a free-standing (001) film of 6 cation layers cut from polar orthorhombic (Pca21) ZrO2, polar axis c, 1×2 cell, with 2 × (OH⁻ added on the positive face and H⁺ added on the negative face), doped with 1 Y for Zr and 1 interstitial H per 53 Å² cell, dopants in the middle layers by PBEsol on r2SCAN+rVV10 geometries (remark: not checked against measurements; sensitive to the arrangement of H; its sign can depend on which middle layer the dopants took) => ΔE<sub>vac</sub>(doped) − ΔE<sub>vac</sub>(undoped) with ΔE<sub>vac</sub> taken as positive minus negative polar face -0.06 eV